formula & symmetry & case & method & result \\
\hline
Au3AsS3 & #161 & - & PBEsol & mean atomic volume 21 Å³ per atom \\
SnZr2HfS8 & #82 & - & PBEsol & length of lattice vector a 6.154 Å; cell parameter along the c axis 12.85 Å; mass per unit volume 5.024 g/cm3; ⟨dNN⟩ 2.480 Å; distance from tin to the closest atom in its first coordination shell 2.419 Å; largest Sn–ligand distance in the first coordination shell 2.419 Å \\
LiNbO2 & P63/mmc & +2% biaxial strain in the (11-20) plane, other dimensions held & PBEsol & hole effective mass mh* harmonically averaged over directions 0.653 m_0; energy difference ΔE with respect to the unstrained lattice 7.994 meV atom⁻¹; half-trace of the in-plane stress tensor (compression negative) 7.098 GPa \\
Pb3C2Ge & #20 & - & PBE & mean atomic volume 23 Å³ per atom \\
InBaH3 & Pm-3m & on the lattice of LiBaH3 & LDA & DOS within ~0.2 eV of EF 0.413 states/eV per atom \\
ZnPtP2 & R3m & - & PBEsol & mean atomic volume 19 Å³ per atom \\
Ti3TaSi3Ge & #6 & - & PBEsol & DOS within ~0.2 eV of EF 0.597 states/eV per atom \\
NiLiSi2 & #63 & - & LDA & calculated band-gap energy 0.0 eV \\
TaSbO5 & #107 & - & PBEsol & E_f -1.9 eV/atom \\
ZnCdTe2 & #8 & - & GLLB-SC & electron effective mass m* 0.09 m_0 \\
Al3Ga3N5P & #8 & +3% biaxial strain in the (001) plane & PBEsol & DOS within ~0.4 eV of EF 0.015 states/eV per atom; energy difference ΔE with respect to the unstrained lattice 18.56 meV atom⁻¹; half-trace of the in-plane stress tensor (compression negative) 7.917 GPa \\
AlGa2SbAs2 & #44 & - & PBE0@PBE & calculated minimum direct energy gap 1.371 eV \\